Simulation summary

At the r²SCAN level, Cu$_{3}$Hf$_{4}$Ir$_{2}$ScSn$_{5}$ in C2 shows a volume of 20.3 Å³/atom.